Simulation summary

[GGA-PBEsol] SbNbTe4 (space group P2/m): density of states within about 0.4 eV of the Fermi energy = 0.496 states/eV per atom
[GGA-PBEsol] fluorite-type NiSi₂: density of states within about 0.4 eV of the Fermi energy = 0.269 states/eV per atom
[GGA-PBE] Li2RhGa (space group F-43m): density of states within about 0.4 eV of the Fermi energy = 0.330 states/eV per atom
[optB88-vdW] A15 Ti₃Sb, Cd_Sb, 25% Cd (remark: doubtful: the average over energy may be far from the value at the Fermi level itself, and can even change the other way): density of states within about 0.4 eV of the Fermi energy = 1.422 states/eV per atom
[GGA-PBEsol] AgInOSe (space group I212121), Hg substituting for In, 25% Hg: density of states within about 0.4 eV of the Fermi energy = 0.310 states/eV per atom
[PBE+D3(BJ)] Li9Al4 (space group P-1): density of states within about 0.4 eV of the Fermi energy = 0.266 states/eV per atom
[r²SCAN] Co₂FeSi (space group Fm3̄m) (remark: doubtful): density of states within about 0.4 eV of the Fermi energy = 0.261 states/eV per atom, spin polarization near the Fermi level = 8.37 %
[PW91] La₂MgZn (space group P4/mmm): density of states within about 0.4 eV of the Fermi energy = 1.010 states/eV per atom
[TPSS] Mn₂GaAlSn₂ (space group P4mm): density of states within about 0.4 eV of the Fermi energy = 0.592 states/eV per atom, spin polarization near the Fermi level = -8.50 %, maximum atom-resolved spin moment = 2.773 Bohr magnetons
[r²SCAN] SrAl₄ (space group I4/mmm), V_Sr⁰, 25-atom cell: density of states within about 0.4 eV of the Fermi energy = 0.256 states/eV per atom
[LDA] Mo3Ir (space group Pm-3n), Pt substituting for Ir, 12.5% Pt: density of states within about 0.4 eV of the Fermi energy = 1.097 states/eV per atom
[RPBE] TaMoN (space group P4/nmm): density of states within about 0.4 eV of the Fermi energy = 0.279 states/eV per atom